Simulation summary

EV93 gives Bi incorporated on the S sublattice (site 2 of 3) in GeS2 [Fdd2, no. 43] (1 out of 24) a net spin moment of the cell of 1.009 μB and a largest spin moment on one atom of 0.399 μB.

DFT (PBEsol) gives AgCo2F8Ni(010) [Cmmm, no. 65] (10.2 Å slab) (remark: not the ground state) a work function of 6.3 eV.

hybrid DFT (HSE06) gives Nb substituting for W in Ca2MnWO6 [P21/c] (1 in 4) (remark: not the ground state) a computed gap between filled and empty levels of 1.695 eV, a net spin moment of the cell of 19 μB and a largest spin moment on one atom of 4.381 μB.

hybrid DFT (HSE06) gives C3N4Ti2W5 [P3m1, no. 156] an energy of formation of -0.5 eV/atom.

r²SCAN+D3(BJ)-ATM predicts that a sheet of PdSe6I2 [P-1] (1 layer) has a cleavage energy of 0.3 J/m2.

EAM (force field) predicts that Ti2Pt2Pd [P4/mbm] has an elastic constant C44 of 43.17 GPa and a Poisson's ratio (Hill average) of 0.423.

DFT (PBEsol) gives the (010) surface of AgBi2O3F [P21/m] (5.3 Å film) a computed smallest direct gap of 1.778 eV.

hybrid DFT (HSE06) predicts that V substituting for Cr (site 1 of 2) in Cr3C2 [Cmcm] (1 in 18) has a density of states within about 0.4 eV of the Fermi level of 0.479 states/eV per atom.

OFR2 gives IrNi2(001) [I4/mmm, no. 139] (10.3 Å slab) a density of states within about 0.2 eV of the Fermi level of 1.688 states/eV per atom.

hybrid DFT (HSE06) predicts that CaMgSe2 [Amm2, no. 38] has a mean distance from Ca to its 4 nearest neighbours of 2.867 Å.

DFT (r2SCAN) predicts that Al3Co2Ni2Pt [Cmmm, no. 65] has a density of states within about 0.4 eV of the Fermi level of 0.782 states/eV per atom.

DFT-LDA gives P incorporated on the O sublattice (site 3 of 7) in Al2GeO9Ti2 [C2/m, no. 12] (1 out of 18) (remark: doubtful: it includes the strain energy of another functional's geometry) a substitution energy of 5.1 eV.